{"compound": "GeSn3O8", "space_group": "Pmmm", "method": "MACE-MPA-0 (machine-learned potential)", "formation energy [eV per atom]": -1.77}
{"compound": "rutile tin(IV) oxide", "space_group": "P4_2/mnm, No. 136", "method": "GW (G0W0 from PBE)", "theoretical band gap [eV]": 2.01, "measured": "band gap = 3.6 eV (0 K)"}
{"compound": "PbCdS2", "space_group": "P3m1", "system": "on the lattice of PbCdSe2", "method": "HSE06@PBE", "theoretical smallest direct gap [eV]": 2.377}
{"compound": "α-MgH2", "space_group": "P42/mnm", "system": "at 4 GPa", "method": "PBE0", "theoretical band gap [eV]": 5.67}
{"compound": "Ti2V2Pt4Al7", "space_group": "I4/mmm", "method": "DFT (PBE)", "lattice constant a [Å]": 13.45, "lattice constant c [Å]": 5.313}
{"compound": "Al2CuNi2Ir", "space_group": "P-4m2, No. 115", "method": "MACE-MPA-0 (machine-learned potential)", "formation energy [eV per atom]": -0.13}
{"compound": "ordered Hf0.5Zr0.5", "space_group": "P-6m2, No. 187", "system": "at 3 GPa", "method": "PET-OMAD-S (machine-learned potential)", "volume [Å³ per atom]": 21.4}
{"compound": "TaBiBr8", "space_group": "P2/m, No. 10", "method": "DFT-LDA", "remark": "doubtful", "mean electron effective mass [electron masses]": 0.55}